DFT results

1. α-gallium(III) oxide: PBEsol total-energy difference E − E_C2/m 8.68 meV per atom
2. CdTaSbO6 [F-43m, no. 216]: r2SCAN calculated energy band gap 0.82 eV
3. NbMoTe4, sheet, +2% biaxial strain in its plane: PBEsol average nearest-neighbor distance 2.731 Å, vertical distance between the top and bottom atoms 3.749 Å, shortest bond length from Nb to its first coordination sphere 2.772 Å, longest Nb bond length in the first coordination shell 2.796 Å
4. RuCoSi2Sb2 [R3m, no. 160]: PBEsol density of states N(E) averaged over approximately EF ± 0.2 eV 0.315 states/eV per atom
5. W3MoO12 [I4mm, no. 107], (100) biaxial strain, ε = +1.5%: PET-OMat-S (machine-learned potential) energy relative to the unstrained structure 8.666 meV per atom, direction-averaged in-plane stress σip (positive for tension) 6.147 GPa
6. InAl2N3 [P3m1], +1% uniaxial strain along [11-20]: PBE energy relative to the unstrained structure 0.843 meV per atom, uniaxial stress (tension positive) 2.206 GPa
7. PdSO [R3m, no. 160]: TASK calculated energy band gap 0.80 eV
8. Ca3MnReSe7 [I4mm, no. 107]: revPBE calculated energy band gap 0.00 eV